DFT results

## amorphous SiO2 with 4.1 OH per nm², band of the bend of OH bonded to Si (the lower in wavenumber of 2 such; one mode per cell) at the reacting site before the step O-H* + O-Hf(C5H5)(NMe2)2* → (O)2Hf(C5H5)(NMe2)* + HNMe2 (earlier: HfCp(NMe2)3 binds at O-H and loses NMe2 as HNMe2), 1.5 nm² cell
rev-vdW-DF2 results
remark: such values missed their lab check in r2SCAN+rVV10; one small patch, and a learned potential made the glass
harmonic wavenumber: 1047 cm-1

## H-terminated Si(110) (one H per surface Si atom), band of the rock of CH3 bonded to Si (the highest in wavenumber of 3 such; 3 modes per cell) at the reacting site after the step Si-H* + SiMe3(NMe2) → Si-SiMe3* + HNMe2, cell area 1.3 nm²
PBEsol results
remark: the product may have lower forms
harmonic wavenumber (intensity-weighted mean): 818 cm-1